## Mg2C (dimagnesium carbide) (Fm-3m), (110) facet, 11.5 Å thin film
r²SCAN results
average distance from each atom to its closest neighbor: 2.289 Å
z_max − z_min of the slab's atomic positions: 9.620 Å
shortest interatomic distance d_min: 2.226 Å

## Ag3CuIn3(10-11) slab (P6_3/mmc), 7.6 Å thin film
r²SCAN results
average distance from each atom to its closest neighbor: 2.687 Å
z_max − z_min of the slab's atomic positions: 6.797 Å
shortest interatomic distance d_min: 2.628 Å

## Cs2AuCdO(010) slab (P2_1/m), 9.7 Å thin film
r²SCAN results
average distance from each atom to its closest neighbor: 2.521 Å
z_max − z_min of the slab's atomic positions: 8.439 Å
shortest interatomic distance d_min: 2.076 Å

## LaNiCuSi2, slab model of the (100) surface, ~8 Å thick, indexed on the ordered crystal's axes, outermost Cu replaced by Au
GGA-PBEsol results
average distance from each atom to its closest neighbor: 2.485 Å
vertical distance between the top and bottom atoms: 6.290 Å
distance from a substituted site to the nearest host atom in the film: 2.440 Å

## TiNb2Ge6(001) slab (C222), 6.8 Å thin film
r²SCAN results
average distance from each atom to its closest neighbor: 2.661 Å
z_max − z_min of the slab's atomic positions: 4.711 Å
shortest interatomic distance d_min: 2.586 Å

## MnRhCoZn(110) slab (F-43m), 6.1 Å thin film
GGA-PBEsol results
average distance from each atom to its closest neighbor: 2.424 Å
z_max − z_min of the slab's atomic positions: 4.557 Å
shortest interatomic distance d_min: 2.330 Å

## RhCu5(10-10) slab (R32), 7.6 Å thin film
r²SCAN results
average distance from each atom to its closest neighbor: 2.465 Å
z_max − z_min of the slab's atomic positions: 6.431 Å
shortest interatomic distance d_min: 2.426 Å

## Hf4C3N, slab model of the (110) surface, around 11 Å thick, {100} surface in the parent cubic setting, substitutional Ge on the outermost C sites
GGA-PBEsol results
average distance from each atom to its closest neighbor: 2.249 Å
vertical distance between the top and bottom atoms: 11.61 Å
distance from a substituted site to the nearest host atom in the film: 2.571 Å

## UBi2O6 (P-3m1), (11-20) surface, 7.7 Å film
HSE results
average distance from each atom to its closest neighbor: 2.089 Å
z_max − z_min of the slab's atomic positions: 6.008 Å
shortest interatomic distance d_min: 1.826 Å

## TiPdIn, slab model of the (10-10) surface, t ≈ 8 Å, outermost In atoms replaced with Zn
GGA-PBEsol results
average distance from each atom to its closest neighbor: 2.578 Å
vertical distance between the top and bottom atoms: 6.589 Å
distance from a substituted site to the nearest host atom in the film: 2.537 Å

## CeAgAs2(100) slab (P4/nmm), 4.0 Å thin film
GGA-PBEsol results
average distance from each atom to its closest neighbor: 2.643 Å
z_max − z_min of the slab's atomic positions: 3.368 Å
shortest interatomic distance d_min: 2.529 Å

## Rb2NaLaF6(100) slab (I4/m), 12.7 Å thin film
GGA-PBEsol results
average distance from each atom to its closest neighbor: 2.339 Å
z_max − z_min of the slab's atomic positions: 12.72 Å
shortest interatomic distance d_min: 2.173 Å

## LaCoAl (P21/c), (001) surface, 10.1 Å film
r²SCAN results
average distance from each atom to its closest neighbor: 2.306 Å
z_max − z_min of the slab's atomic positions: 8.504 Å
shortest interatomic distance d_min: 2.190 Å

## CsSnF2Br (Cm), (010) surface, 7.1 Å film
GGA-PBEsol results
average distance from each atom to its closest neighbor: 2.335 Å
z_max − z_min of the slab's atomic positions: 6.008 Å
shortest interatomic distance d_min: 2.010 Å

## Hf2Nb2CN3(110) slab (P2/m), 13.3 Å thin film
r²SCAN results
average distance from each atom to its closest neighbor: 2.178 Å
z_max − z_min of the slab's atomic positions: 12.19 Å
shortest interatomic distance d_min: 2.104 Å

## Heusler ZrNi2In (Fm-3m), (110) surface, 6.6 Å film
r²SCAN results
average distance from each atom to its closest neighbor: 2.616 Å
z_max − z_min of the slab's atomic positions: 4.546 Å
shortest interatomic distance d_min: 2.566 Å

## Sn3P4 (R-3m), (11-20) surface, 10.2 Å film
r²SCAN results
average distance from each atom to its closest neighbor: 2.361 Å
z_max − z_min of the slab's atomic positions: 8.453 Å
shortest interatomic distance d_min: 2.158 Å

## YPd2Ga(100) slab (Pnma), 7.3 Å thin film
r²SCAN results
average distance from each atom to its closest neighbor: 2.612 Å
z_max − z_min of the slab's atomic positions: 6.072 Å
shortest interatomic distance d_min: 2.484 Å

## LaIrAl2(11-20) slab (R3m), 4.4 Å thin film
r²SCAN results
average distance from each atom to its closest neighbor: 2.558 Å
z_max − z_min of the slab's atomic positions: 2.925 Å
shortest interatomic distance d_min: 2.416 Å

## CuGa2Te4(101) slab (I-42m), 15.5 Å thin film
r²SCAN results
average distance from each atom to its closest neighbor: 2.570 Å
z_max − z_min of the slab's atomic positions: 14.67 Å
shortest interatomic distance d_min: 2.494 Å

## Nb5Pd4As4, (110) film, about 7 Å thick, with Ni for the outermost Pd
GGA-PBEsol results
average distance from each atom to its closest neighbor: 2.412 Å
vertical distance between the top and bottom atoms: 5.964 Å
distance from a substituted site to the nearest host atom in the film: 2.198 Å

## Hg2ZnSe3 (P3m1), (11-20) surface, 8.4 Å film
r²SCAN results
average distance from each atom to its closest neighbor: 2.510 Å
z_max − z_min of the slab's atomic positions: 7.057 Å
shortest interatomic distance d_min: 2.401 Å

## Sc2Ti2Sn2O(100) slab (I4/mmm), 8.2 Å thin film
r²SCAN results
average distance from each atom to its closest neighbor: 2.354 Å
z_max − z_min of the slab's atomic positions: 6.678 Å
shortest interatomic distance d_min: 1.993 Å

## Sc3Ta2NbC6 (C2/m), (010) surface, 9.5 Å film
r²SCAN results
average distance from each atom to its closest neighbor: 2.122 Å
z_max − z_min of the slab's atomic positions: 7.952 Å
shortest interatomic distance d_min: 2.034 Å

## TaRh2(101) slab (I4_1/amd), 7.6 Å thin film
r²SCAN results
average distance from each atom to its closest neighbor: 2.571 Å
z_max − z_min of the slab's atomic positions: 6.559 Å
shortest interatomic distance d_min: 2.464 Å

## Hf2RhZn, slab model of the (110) surface, t ≈ 9 Å, outermost Rh atoms replaced with Ir
GGA-PBEsol results
average distance from each atom to its closest neighbor: 2.739 Å
vertical distance between the top and bottom atoms: 7.240 Å
distance from a substituted site to the nearest host atom in the film: 2.634 Å

## RhGaO4(100) slab (I4_1md), 9.5 Å thin film
r²SCAN results
average distance from each atom to its closest neighbor: 1.901 Å
z_max − z_min of the slab's atomic positions: 8.924 Å
shortest interatomic distance d_min: 1.836 Å

## Ca2BiSb(11-20) slab (R3m), 4.9 Å thin film
r²SCAN results
average distance from each atom to its closest neighbor: 3.072 Å
z_max − z_min of the slab's atomic positions: 2.843 Å
shortest interatomic distance d_min: 3.047 Å

## CuCd2InS4(100) slab (I-42m), 14.1 Å thin film
r²SCAN results
average distance from each atom to its closest neighbor: 2.393 Å
z_max − z_min of the slab's atomic positions: 14.20 Å
shortest interatomic distance d_min: 2.136 Å

## Ag2GeTe3 (Cmc21), (110) surface, 13.2 Å film
HSE results
average distance from each atom to its closest neighbor: 2.617 Å
z_max − z_min of the slab's atomic positions: 11.83 Å
shortest interatomic distance d_min: 2.484 Å

## AgHg2BSe4(100) slab (I-4), 14.4 Å thin film
r²SCAN results
average distance from each atom to its closest neighbor: 2.260 Å
z_max − z_min of the slab's atomic positions: 14.72 Å
shortest interatomic distance d_min: 1.964 Å

## Sc4AuSe3(010) slab (P2/c), 7.7 Å thin film
r²SCAN results
average distance from each atom to its closest neighbor: 2.659 Å
z_max − z_min of the slab's atomic positions: 6.182 Å
shortest interatomic distance d_min: 2.611 Å